{"formula": "Sc₅InAl₄", "sg": "P4/mmm, #123", "xc": "r²SCAN", "L* (CIELAB colour)": 81, "a* (CIELAB colour)": -1, "colour coordinate b*": 4, "CIELAB chroma C*": 4}
{"formula": "Ba₅SrIn₃", "sg": "P6₃/mcm, #193", "xc": "r²SCAN", "L* (CIELAB colour)": 73, "a* (CIELAB colour)": 6, "colour coordinate b*": 4, "CIELAB chroma C*": 7}
{"formula": "Cr4RuPd", "sg": "F-43m", "xc": "r²SCAN", "L* (CIELAB colour)": 86, "a* (CIELAB colour)": -1, "colour coordinate b*": -1, "CIELAB chroma C*": 1}
{"formula": "BaSr₂Al₂Sb₄", "sg": "C2/m, #12", "xc": "r2SCAN+rVV10", "L* (CIELAB colour)": 69, "a* (CIELAB colour)": 3, "colour coordinate b*": -4, "CIELAB chroma C*": 5}
{"formula": "LaZrRh", "sg": "P4/nmm, #129", "xc": "r²SCAN", "L* (CIELAB colour)": 75, "a* (CIELAB colour)": 2, "colour coordinate b*": -3, "CIELAB chroma C*": 3}
{"formula": "AgZn₂", "sg": "Cm, #8", "xc": "r²SCAN", "L* (CIELAB colour)": 85, "a* (CIELAB colour)": 0.00, "colour coordinate b*": -5, "CIELAB chroma C*": 5}
{"formula": "Hf₆PdTe₂", "sg": "P6̄2m, #189", "xc": "r²SCAN", "L* (CIELAB colour)": 77, "a* (CIELAB colour)": 1, "colour coordinate b*": 3, "CIELAB chroma C*": 3}
{"formula": "Ag7Au2", "sg": "P-62m", "xc": "r²SCAN", "L* (CIELAB colour)": 97, "a* (CIELAB colour)": -5, "colour coordinate b*": 14, "CIELAB chroma C*": 14}
{"formula": "La₂ScAu₃Ga₄", "sg": "P4̄m2, #115", "xc": "r²SCAN", "L* (CIELAB colour)": 78, "a* (CIELAB colour)": 2, "colour coordinate b*": 2, "CIELAB chroma C*": 2}
{"formula": "ErPtGe₂", "sg": "Immm, #71", "xc": "r²SCAN", "L* (CIELAB colour)": 75, "a* (CIELAB colour)": 0.00, "colour coordinate b*": 0.00, "CIELAB chroma C*": 1}
{"formula": "ScZn3", "sg": "Cmcm", "xc": "r²SCAN", "L* (CIELAB colour)": 81, "a* (CIELAB colour)": 3, "colour coordinate b*": 7, "CIELAB chroma C*": 7}
{"formula": "Sr2Pd4AuSb3", "sg": "P-4m2", "xc": "r²SCAN", "L* (CIELAB colour)": 75, "a* (CIELAB colour)": 6, "colour coordinate b*": 7, "CIELAB chroma C*": 9}
{"formula": "Ti₄ZnSi₇", "sg": "I4̄m2, #119", "xc": "r²SCAN", "L* (CIELAB colour)": 77, "a* (CIELAB colour)": 0.00, "colour coordinate b*": 2, "CIELAB chroma C*": 2}
{"formula": "YSc₄O", "sg": "Cmcm, #63", "xc": "r²SCAN", "L* (CIELAB colour)": 76, "a* (CIELAB colour)": 3, "colour coordinate b*": 2, "CIELAB chroma C*": 4}
{"formula": "ZrAlB4", "sg": "P6/mmm", "xc": "r²SCAN", "L* (CIELAB colour)": 71, "a* (CIELAB colour)": 3, "colour coordinate b*": 3, "CIELAB chroma C*": 4}
{"formula": "Sr2AuIn7", "sg": "P4mm", "xc": "r²SCAN", "L* (CIELAB colour)": 83, "a* (CIELAB colour)": 1, "colour coordinate b*": -1, "CIELAB chroma C*": 2}
{"formula": "TlBa₃I₂", "sg": "Immm, #71", "xc": "r2SCAN+rVV10", "L* (CIELAB colour)": 60, "a* (CIELAB colour)": 1, "colour coordinate b*": 13, "CIELAB chroma C*": 13}
{"formula": "TaNb₂W₃Mo₆", "sg": "Immm, #71", "xc": "r²SCAN", "L* (CIELAB colour)": 78, "a* (CIELAB colour)": 3, "colour coordinate b*": -2, "CIELAB chroma C*": 4}
{"formula": "Rb3SnSb3", "sg": "Cm", "xc": "r2SCAN+rVV10", "L* (CIELAB colour)": 65, "a* (CIELAB colour)": -1, "colour coordinate b*": -3, "CIELAB chroma C*": 3}
{"formula": "Mg₂Ir₃Ge₂", "sg": "R3̄m, #166", "xc": "r²SCAN", "L* (CIELAB colour)": 77, "a* (CIELAB colour)": -2, "colour coordinate b*": 0.00, "CIELAB chroma C*": 2}
{"formula": "Pd₂CuAu₄", "sg": "C2/m, #12", "xc": "r²SCAN", "L* (CIELAB colour)": 80, "a* (CIELAB colour)": 1, "colour coordinate b*": 6, "CIELAB chroma C*": 6}
{"formula": "Y₄RuCu₂Zn", "sg": "R3̄m, #166", "xc": "r²SCAN", "L* (CIELAB colour)": 74, "a* (CIELAB colour)": 0.00, "colour coordinate b*": 6, "CIELAB chroma C*": 6}
{"formula": "BaLa₄Te₅", "sg": "C2/m, #12", "xc": "r2SCAN+rVV10", "L* (CIELAB colour)": 45, "a* (CIELAB colour)": 17, "colour coordinate b*": -1, "CIELAB chroma C*": 17}
{"formula": "NiRh₂", "sg": "P4/nmm, #129", "xc": "r²SCAN", "L* (CIELAB colour)": 91, "a* (CIELAB colour)": 1, "colour coordinate b*": 2, "CIELAB chroma C*": 2}